formula & system & functional & result \\
\hline
INT2 for Ga–As cleavage by HBr in the GaAs cluster model Ga(OH)2(H2O)-AsH2 in aqueous solution & 3 further explicit waters, etchant at 1 mol/L, its parts already together, a path on which the metal first binds the new group; at this point: with the bond whole and a new group other than water on the metal & B3LYP-D4/C-PCM & Ga-As distance (bond to the leaving group) 2.793 Å; angle between the new bond and the bond to the leaving group 92 degrees \\
TS3 for Ga–As cleavage by HF in the GaAs cluster model Ga(OH)2(H2O)-AsH2 in aqueous solution & 1 further explicit water, etchant at 1 mol/L, a path on which the metal first binds the new group; at this point: Ga-As breaks & B3LYP-D4/C-PCM & Ga-As distance (bond to the leaving group) 3.621 Å; magnitude of the imaginary frequency 36 cm-1 \\